{"formula": "a Si vacancy with added 3 H near the interface of amorphous SiO2 on amorphous InGaZnO4", "case": "1.8 Å into the amorphous SiO2 from interface 1", "xc": "HISS", "remark": "one site in one model; shallow levels aren't counted; includes a wider rearrangement of the stack", "stable charge state q at EF = EV (amorphous InGaZnO₄) [e]": 3, "most stable charge state when EF lies at the CBM of a-InGaZnO₄ [e]": -1}